At the r2SCAN+rVV10 level, polar o-HfO2 co-doped on the cation sublattice with Ba (3.12%) and Nb (6.25%) (unstressed, one Hf29Nb2BaO64 SQS, uniform polarization inversion, SA-type oxygen displacement across the cation planes, Pbcm structure on the path) (remark: this method missed its lab check; real films switch at far lower fields) shows a forward intrinsic coercive field (maximum-slope estimate from the switching path) of 16.9 MV/cm and an intrinsic coercive field from the maximum slope of the switching path, backward of 18.0 MV/cm.
According to DFT (PBEsol), polar orthorhombic (Pca21) ZrO2 with Zn on 3.12% of the cation sites and compensating vacancies on 1.56% of the O sites ((001) film at 0% biaxial strain, one quasi-random Zr31ZnO63 cell, uniform polarization reversal with oxygen crossing the cation planes, through Pbcm) (remark: the same calculation in r2SCAN+rVV10 missed its lab check; real films switch at far lower fields) has a forward intrinsic coercive field (maximum-slope estimate from the switching path) of 14.1 MV/cm and an intrinsic coercive field from the maximum slope of the switching path, backward of 14.1 MV/cm.
According to DFT (LDA), Al,H-codoped polar orthorhombic HfO2 (Pca2₁) with Al on 3.12% of cation sites and H on 1.56% of anion sites (unstressed, one Hf31AlO63H SQS, uniform polarization inversion, SA-type oxygen displacement across the cation planes, Pbcm structure on the path) (remark: the same calculation in r2SCAN+rVV10 missed its lab check; real films switch at far lower fields) has a forward intrinsic coercive field (maximum-slope estimate from the switching path) of 19.4 MV/cm and an intrinsic coercive field from the maximum slope of the switching path, backward of 16.0 MV/cm.
At the DFT (r2SCAN) level, polar orthorhombic (Pca21) ZrO2 with La on 3.12% of the cation sites, Sc on 3.12% of the cation sites and compensating vacancies on 1.56% of the O sites (stress-free, one quasi-random Zr30LaScO63 cell, uniform polarization reversal through the tetragonal structure) (remark: the same calculation in r2SCAN+rVV10 missed its lab check; real films switch at far lower fields) shows a forward intrinsic coercive field (maximum-slope estimate from the switching path) of 8.5 MV/cm and an intrinsic coercive field from the maximum slope of the switching path, backward of 4.6 MV/cm.
At the r2SCAN+rVV10 level, polar orthorhombic (Pca21) Hf0.5Zr0.5O2 with Ce on 12.5% of the cation sites ((111) film with εxx = εyy = -2% in the film plane, one Hf14Zr14Ce4O64 SQS supercell, all polar units switched together via the tetragonal phase) (remark: this method missed its lab check; real films switch at far lower fields) shows a forward intrinsic coercive field (maximum-slope estimate from the switching path) of 7.0 MV/cm and an intrinsic coercive field from the maximum slope of the switching path, backward of 7.7 MV/cm.
According to DFT (r2SCAN), La-doped ferroelectric orthorhombic HfO2 (Pca2_1) with 12.5% of the cations substituted, the dopants clustered on neighboring sites and charge-compensating vacancies on 3.12% of the O sites (free of stress, Hf28La4O62 per cell, coherent 180° polarization switching through the tetragonal (t) phase) (remark: the same calculation in r2SCAN+rVV10 missed its lab check; the polar phase is strongly distorted; real films switch at far lower fields) has a forward intrinsic coercive field (maximum-slope estimate from the switching path) of 5.8 MV/cm and an intrinsic coercive field from the maximum slope of the switching path, backward of 5.8 MV/cm.
According to DFT (r2SCAN), wurtzite GaN with Zn on 25% of the cation sites and Ge on 25% of the cation sites (stress-free, one quasi-random Ga24Zn12Ge12N48 cell, uniform polarization reversal through the layered hexagonal structure) (remark: the same calculation in r2SCAN+rVV10 missed its lab check; real films switch at far lower fields) has a forward intrinsic coercive field (maximum-slope estimate from the switching path) of 39.9 MV/cm and an intrinsic coercive field from the maximum slope of the switching path, backward of 38.8 MV/cm.
At the DFT (PBEsol) level, polar o-HfO2 co-doped on the cation sublattice with La (6.25%) and Nb (6.25%) ((001) film with εxx = εyy = -2% in the film plane, one Hf28La2Nb2O64 SQS supercell, all polar units switched together via the tetragonal phase) (remark: the same calculation in r2SCAN+rVV10 missed its lab check; real films switch at far lower fields) shows a forward intrinsic coercive field (maximum-slope estimate from the switching path) of 12.5 MV/cm and an intrinsic coercive field from the maximum slope of the switching path, backward of 14.0 MV/cm.
According to r2SCAN+rVV10, polar orthorhombic (Pca21) Hf0.5Zr0.5O2 with Sn on 6.25% of the cation sites (Hf15Zr15Sn2O64 SQS (one configuration), (111) film strained biaxially by 0%, collective polarization reversal with role reversal of polar and spacer layers) (remark: this method missed its lab check; another path to the same state is lower; real films switch at far lower fields) has a forward intrinsic coercive field (maximum-slope estimate from the switching path) of 13.0 MV/cm and an intrinsic coercive field from the maximum slope of the switching path, backward of 12.7 MV/cm.
According to DFT (r2SCAN), polar orthorhombic (Pca21) HfO2 with Gd on 6.25% of the cation sites and compensating vacancies on 1.56% of the O sites ((001) film at -3% biaxial strain, one quasi-random Hf30Gd2O63 cell, uniform polarization reversal with the polar and spacer layers swapping roles) (remark: the same calculation in r2SCAN+rVV10 missed its lab check; real films switch at far lower fields) has a forward intrinsic coercive field (maximum-slope estimate from the switching path) of 15.8 MV/cm and an intrinsic coercive field from the maximum slope of the switching path, backward of 10.4 MV/cm.
According to DFT (r2SCAN), polar o-ZrO2 co-doped on the cation sublattice with Mg (6.25%) and W (6.25%) (unstressed, one Zr28Mg2W2O64 SQS, uniform polarization inversion, SA-type oxygen displacement across the cation planes, Pbcm structure on the path) (remark: the same calculation in r2SCAN+rVV10 missed its lab check; real films switch at far lower fields) has a forward intrinsic coercive field (maximum-slope estimate from the switching path) of 14.4 MV/cm and an intrinsic coercive field from the maximum slope of the switching path, backward of 13.5 MV/cm.